When Pb3Ge5 (R3m) is calculated with HSE (remark: doubtful: it includes the strain energy of another functional's geometry), the formation energy is 0.2 eV per atom.